Calculated properties

* SnGe2S4O2 in P1: DFT-r2SCAN ΔHf -0.76 eV per atom
* Hf2ZrSeS5, isolated sheet: PET-MAD-S 1.6 (machine-learned potential) ΔHf -1.77 eV per atom